[r2SCAN+D4] Hg₂SCN (P-1): min. optical phonon freq. (Γ point) = 23 cm⁻¹, highest Γ-point phonon frequency including LO–TO splitting = 2153 cm⁻¹
[r2SCAN meta-GGA] CaNiAs (I4₁md): magnetization M = 0.00 Bohr magnetons per atom
[r2SCAN+rVV10] Li₂BaCd₂Ge₂ (R-3m): magnetization M = 0.00 Bohr magnetons per atom
[r2SCAN+rVV10] HgZnTe2 (R3m): total (electronic + ionic) dielectric constant = 15.7
[r2SCAN meta-GGA] ScMg₂Ga₂Al₅ (Cmmm): enthalpy of formation = -0.20 eV per atom
[HSE06 hybrid DFT] BaBeGeO4 (I-4): calculated minimum direct band gap = 5.93 eV
[r2SCANh] RhAsS (P2₁3): calculated minimum direct band gap = 2.28 eV, mass density = 7.19 g cm⁻³ [lab value: RhAsS (pyrite-type derivative): density 7.22 g/cm³ (298 K, X-ray density)]
[r2SCAN meta-GGA] ScCu₂Al (Fm-3m): cell volume per atom = 14.6 Å³/atom
[r2SCAN, for the best-conducting or the mean polarisation] CaY₂Ga₆ (P6/mmm) (remark: above a zero of ε1 at 1.17 eV that is too damped to count): Epl of the lowest plasmon mode (best-conducting or average polarization) = 13.82 eV
[r2SCAN meta-GGA] LiGaH₄ (I4₁/a): mass density = 2.28 g cm⁻³, E_hull (compound itself excluded from the hull) = 46 meV/atom, cohesive energy per atom = 2.41 eV per atom
[r2SCAN+D4] ScPO₄ (Cmcm): enthalpy of formation = -3.15 eV per atom
[r2SCAN+D4 with independent particles and r2SCAN+D4's gap, where absorption reaches 1 per μm] SbSI (C2/m), gap: own, wavelength: 589, thickness: 500 (remark: by direct transitions alone, 0.10 eV above the indirect gap): photon energy at which the absorption coefficient reaches 1 μm⁻¹ = 1.82 eV